Simulation summary

[MACE-MPA-0 (machine-learned potential)] ZnSnO3 (R32): bulk modulus B = 157 GPa
[MACE-MPA-0 (machine-learned potential)] trigonal IrRhNiAl3 intermetallic (P3m1, #156): bulk modulus B = 200 GPa
[MACE-MPA-0 (machine-learned potential)] orthorhombic Ba2TiRuO6 (barium titanium ruthenium oxide) (Amm2, #38): bulk modulus B = 134 GPa
[PET-OMat-S (machine-learned potential)] Cd2PbGeO6 (R3): bulk modulus B = 127 GPa
[PET-OMAD-S (machine-learned potential)] Nb (Im-3m): bulk modulus B = 147 GPa; vs experiment: bulk modulus 170 GPa (polycrystal, 293 K)
[DFT-PBEsol] ZrO2 (Pca21): bulk modulus B = 209 GPa; vs experiment: ZrO2 (phase not stated): bulk modulus 212 GPa
[PET-OMat-S (machine-learned potential)] rhombohedral In2GaAlSb4 (indium gallium aluminum antimonide) (R3m, #160): bulk modulus B = 42 GPa
[DFT-r2SCAN] cubic Li2CdPb intermetallic (Fm-3m, #225): bulk modulus B = 36 GPa
[DFT (LDA)] trigonal Al3As2P (P3m1, #156): bulk modulus B = 80 GPa
[AM05] cubic Ru2FePb intermetallic (Fm-3m, #225): bulk modulus B = 208 GPa
[PET-MAD-S 1.6 (machine-learned potential)] cubic SrTiO3 (Pm-3m, #221): bulk modulus B = 176 GPa; vs experiment: bulk modulus 174 GPa
[DFT-PBEsol] rhombohedral Ge5Si9 (R3m, #160): bulk modulus B = 85 GPa
[PET-OMat-S (machine-learned potential)] tetragonal YSc3In3N7 (yttrium scandium indium nitride) (I4mm, #107): bulk modulus B = 168 GPa
[PET-MAD-S 1.6 (machine-learned potential)] tetragonal Rb2SnPbI6 (rubidium tin lead iodide) (P4/mmm, #123): bulk modulus B = 16 GPa
[DFT (LDA)] cubic InAs (indium arsenide) (Pa-3, #205): bulk modulus B = 61 GPa; vs experiment: InAs (zincblende, F-43m): bulk modulus 60 GPa
[SevenNet-0 (machine-learned potential)] rhombohedral YAl4N5 (yttrium aluminum nitride) (R-3m, #166): bulk modulus B = 226 GPa